According to GGA-PBEsol, the AuTi4AsN2(11-20) surface [P-6m2] (7.7 Å thick film) has a D(E) averaged from about 0.2 eV below to about 0.2 eV above EF of 0.554 states/eV per atom.

At the MACE-MPA-0 (machine-learned potential) level, a neutral gallium-on-arsenic antisite (site 7 of 8) in Al3GaAs4 [P3m1] (64-atom supercell, elemental reference states) shows a ΔEf of 1.99 eV.

According to r2SCAN+SOC, a tantalum-on-ruthenium substitution in Al3Ru2 [I4/mmm] (sublattice concentration 1/10) has a D(E) averaged from about 0.4 eV below to about 0.4 eV above EF of 0.259 states/eV per atom.

At the BLYP level, the (001) surface of NaHF2 [Pnnm] (8.6 Å film) shows a VBM depth below vacuum of 7.91 eV.

According to r²SCAN, a nitrogen-on-carbon substitution (site 6 of 8) in W3Si5C8 [Pm] (sublattice concentration 1/16) (remark: doubtful: the cells may differ in a second way, such as a distortion that only some of them made, so their differences needn't come from the stated change) has a substitution energy E_sub of -1.03 eV.

At the MACE-MPA-0 (machine-learned potential) level, the CuTi4Si4(010) surface [C2/m] (3.6 Å thick film) shows an E_surf of 2.06 J m⁻².

According to HSE, the Rh2Zr(100) surface [Pnma] (8.3 Å thick film) has a computed E_gap of 0.00 eV.

At the HSE level, a neutral scandium-on-yttrium antisite (site 1 of 3) in InSc4Y3N8 [Cm] (supercell size: 32 atoms) shows a computed widest band gap in the vicinity of the Fermi level of 1.480 eV and a computed E_LUMO − E_HOMO of 1.480 eV.

At the HSE level, WNb [Cmmm] shows a D(E) averaged from about 0.2 eV below to about 0.2 eV above EF of 0.615 states/eV per atom and an avg. Fermi velocity vF of 7.768 10⁵ m/s.

At the HSE level, a neutral vacancy on the barium sublattice (20-fold site) in In7Au2Ba3 [C2/m] (supercell size: 36 atoms) shows a D(E) averaged from about 0.4 eV below to about 0.4 eV above EF of 0.412 states/eV per atom.

At the HSE level, SrTe [P63/mmc] shows an average volume per atom of 38.0 Å^3/atom.

According to GGA-PBEsol, the (010) surface of IrPtGe2 [P21/m] (5.5 Å film) (remark: doubtful) has a D(E) averaged from about 0.2 eV below to about 0.2 eV above EF of 0.506 states/eV per atom.

At the v2-sregTM level, the HfTe4(110) surface [P4/mcc] (18.4 Å thick film) shows a workfunction of 4.53 eV.

At the HSE level, Cd6Sr2RaAs6 [P-31m] shows a ρ of 6.264 g/cm³, a mean nearest-neighbour distance of 2.819 angstrom, a length of lattice vector a of 7.825 angstrom, a cell length c of 7.625 angstrom, an avg. distance from Ra to its 6 NNs of 3.300 angstrom and an avg. distance from Sr to its 6 NNs of 3.253 angstrom.

At the HSE level, the (111) surface of BaBi3 [Pm-3m] (5.8 Å film) (remark: doubtful) shows a workfunction of 3.19 eV.

According to PET-OMat-S (machine-learned potential), Au3Rh2NiAg6 [Cmmm] has a bulk modulus of 120 GPa.